Simulation summary

crystal, space group, system, functional, remark, result
reaction Al(N(CH3)2)3F* → Al(N(CH3)2)2F* + N(CH3)2* on Al-terminated γ-TiAl(110), -, -, rev-vdW-DF2, -, "Al–N distance in the transition state, breaking bond 2.83 Å; absolute value of the transition-state imaginary frequency, frozen slab 93 1/cm; net Bader charge on the adsorbate in the activated complex -1.57 e; change in forward activation energy on including zero-point energy -0.07 eV"
low-cristobalite SiO2(101) carrying 4.9 surface-bound OCH3 species per nm², -, "reaction OMe* + BuSH → SBu* + MeOH (BuSH = butanethiol), 1.63 nm² of surface per supercell", r²SCAN+rVV10, -, partial charge of the reacting Si atom at the transition state from Bader analysis 3.23 e; partial charge of the reacting O atom at the transition state from Bader analysis -1.21 e; partial charge of the reacting S atom at the transition state from Bader analysis -0.70 e; partial charge of the reacting H atom at the transition state from Bader analysis 0.60 e
SiClI2* dissociation to SiClI* + I* on Ni-terminated δ-Ni2Si(100) (cell axes ordered b < a < c), -, -, optB88-vdW//rev-vdW-DF2, the same calculation in rev-vdW-DF2 missed its lab check; a bond is so stretched that an adsorbate may be little more than its pieces; the path may not begin at the reactant's pose; no saddle was found on the path, E_max(proposed path) − E(adsorbed reactant) 0.10 eV
Al3Lu, Pm-3m, -, RPBE, not checked against measurements, "E_f(Schottky) per formula unit, defects at infinite separation 4.47 eV; formation energy of a well-separated antisite pair 3.29 eV; E_FP(Al) for a non-interacting vacancy and interstitial 2.75 eV; E_FP(Lu) for a non-interacting vacancy and interstitial 4.22 eV"
C dangling bond back-bonded to three Si atoms near the interface of SiO2 on the polar (0001) and (000-1) faces of 4H-SiC, -, 0.9 Å into the 4H-SiC from its (000-1) carbon-face interface with SiO2 (interface 2), TASK, one site in one model; the same calculation in HSE06 failed its lab check, (0/-1) charge transition level above the VBM of 4H-SiC 1.53 eV
gas-phase dissociation AlMe2(vinyl)⁺ → AlMe2⁺ + C2H3, -, -, ωB97M-V//ωB97X-D3(BJ), not checked against measurements, dissociation energy at 0 K 1.17 eV
reduced-density amorphous InGaZnO4 (ρ = 4.75 g cm⁻³), -, "O atom (neighbours Ga at 1.87 Å (which has 4 O), In at 2.09 Å (5 O), In at 2.21 Å (5 O), In at 2.54 Å (4 O); 2.4 Å from the defect) at an O vacancy (charge 0; the missing O was bonded to 2 In and 1 Ga; nearest metals Ga at 1.9 Å, In at 1.9 Å, In at 2.4 Å, Zn at 3.3 Å and Zn at 3.4 Å), smeared by 1 eV, energy axis anchored to the peak position measured for ZnO", r²SCAN with a full core hole, such values missed their lab check; a learned potential made the glass; the structure isn't a minimum in HSE06, leading-edge position of the O K-edge XAS at σ_abs = 0.25 Mb 531.79 eV; centre of gravity of the oxygen K-edge X-ray absorption spectrum over 528–548 eV 538.41 eV; 1st peak energy in O K-XANES (of 3 peaks) 535.5 eV; position of the 2nd of 3 oxygen K-edge absorption peaks 538.2 eV; photon energy at the 3rd of 3 O K-edge absorption maxima 541.0 eV
"Pca2₁ HfO2 with 6.25% Ca on cation sites, compensated by vacancies on 3.12% of O sites", -, "(111) film, +2% biaxial strain, Hf30Ca2O62 SQS cell, single domain, axis 1 = long axis, axis 3 ∥ P (fluorite reference)", r²SCAN+rVV10, not checked against measurements, elastic stiffness constant C44 77 GPa; elastic stiffness constant C55 59 GPa; elastic stiffness constant C66 92 GPa
MoO2(NH3)Cl* → MoO2(HCl)(NH2)* on the Mo/N-terminated β-Mo2N(001) surface, -, -, r²SCAN+rVV10//rev-vdW-DF2, this method puts whole depositions too far uphill; a bond is so stretched that an adsorbate may be little more than its pieces, reaction energy with each species adsorbed separately 1.58 eV
a-InGaZnO (In:Ga:Zn = 3:2:1), -, "In atom (neighbours O at 2.03, 2.06, 2.10, 2.21 and 2.30 Å; nearest metal Ga at 3.13 Å; 2.44 Å from the defect) at an O vacancy (charge +1; the missing O was bonded to 3 In; nearest metals In at 2.1 Å, In at 2.4 Å, In at 3.2 Å, In at 3.3 Å and Ga at 3.5 Å)", r²SCAN, a learned potential made the glass; it may ionize in a larger cell; this form is never the stable one in HSE06, local s spin magnetization inside the PAW sphere 0.018 electrons; α minus β p-electron population in the atom's PAW sphere 0.007 electrons; net spin of d character in the atom's projector augmented-wave sphere 0.003 electrons
gas-phase reaction [La(SiH3)3]2 → 2 La(SiH3)3, -, -, ωB97M(2)//PBE0-D3(BJ), "not checked against measurements; a species has a lower, rearranged form", dissociation enthalpy (T = 298 K) 357.9 kJ mol⁻¹
SiH2N(CH3)2* → N(CH3)2* + SiH2* on Si-terminated PtSi(011) (b < a < c), -, -, harmonic transition-state theory on optB88-vdW//rev-vdW-DF2, the same calculation in rev-vdW-DF2 missed its lab check on barriers, "log10 of the rate constant of the forward reaction in s⁻¹ at 200 °C 7.9; log10 of the rate constant of the forward reaction in s⁻¹ at 300 °C 8.9; log10 of the rate constant of the forward reaction in s⁻¹ at 400 °C 9.6; log10 of the reverse rate coefficient in s⁻¹ per surface site at 300 °C, for unit coverages of the reacting species 8.1"